Calculated properties

With rev-vdW-DF2, we obtain for F_ad on Al3Ti(110) (Al termination) (most favorable site, 1.4 F atoms nm⁻²) a maximum displacement of the host atoms of 0.09 Å and an elastic energy of the host crystal of 0.09 eV.
With rev-vdW-DF2, we obtain for atomic fluorine on Mo(111) (5.8 F/nm² adlayer (3 per cell), weakest-bound atom in its most stable position, in the presence of the other adatoms) (remark: metastable, as a structure with another adatom moved lies lower) a maximum host-atom displacement induced by all F atoms in the cell of 0.09 Å and a total strain energy of the substrate in the simulation cell, arising from all its F atoms of 0.25 eV.
Calculations on the N penetration TS at ScSi(010) (Sc-terminated) (axes c < a < b, the most weakly bound atom of an adsorbed layer of 10.3 N atoms/nm² (6 per cell), with the others left on the surface, between its most stable site up to 2.15 Å deep and that 2.15 to 4.3 Å deep) with rev-vdW-DF2 yield a maximum host-atom displacement induced by all N atoms in the cell of 1.74 Å and a total strain energy of the substrate in the simulation cell, arising from all its N atoms of 4.47 eV.
Calculations on the activated complex for nitrogen diffusion into the (010) face of NiSi terminated by nickel and silicon (axes b < a < c, the most weakly bound atom of an adsorbed layer of 5.2 N atoms/nm² (3 per cell), with the others left on the surface, between its most stable site on the surface and that up to 2.15 Å deep) with rev-vdW-DF2 yield a maximum host-atom displacement induced by all N atoms in the cell of 1.06 Å and a total strain energy of the substrate in the simulation cell, arising from all its N atoms of 1.64 eV.
With rev-vdW-DF2, we obtain for F_ad on TaSi2(10-12) (Si termination) (9.8 F/nm² adlayer (10 per cell), weakest-bound atom in its most stable position, in the presence of the other adatoms) (remark: the layer reconstructs the surface, and other reconstructions may be lower; metastable, as a structure with a displaced host atom lies lower) a maximum host-atom displacement induced by all F atoms in the cell of 1.37 Å and a total strain energy of the substrate in the simulation cell, arising from all its F atoms of 3.64 eV.
With rev-vdW-DF2, we obtain for Al-terminated RuAl(100) with subsurface interstitial F (least strongly bound atom of the F adlayer (5.6 nm⁻², 4 per cell), lowest-energy site at a depth of up to 2.15 Å, other adatoms remaining on the surface) (remark: metastable, as a structure with another adatom moved lies lower) a maximum host-atom displacement induced by all F atoms in the cell of 0.64 Å and a total strain energy of the substrate in the simulation cell, arising from all its F atoms of 2.32 eV.
With rev-vdW-DF2, we obtain for Cu(100) with Si at the transition state for inward diffusion (1.7 Si nm⁻², linking the most stable surface site with the most stable site at a depth of 2.15–4.3 Å) (remark: a whole plane shifted sideways, so it may depend on the slab's size; the saddle leads to a state with a displaced host atom) a maximum displacement of the host atoms of 1.08 Å and an elastic energy of the host crystal of 2.85 eV.
Calculations on subsurface interstitial O under the N-terminated ε-TaN(10-11) surface (1.2 O nm⁻², minimum-energy site for 2.15 Å ≤ depth ≤ 4.3 Å) with rev-vdW-DF2 yield a maximum displacement of the host atoms of 0.11 Å and an elastic energy of the host crystal of 0.49 eV.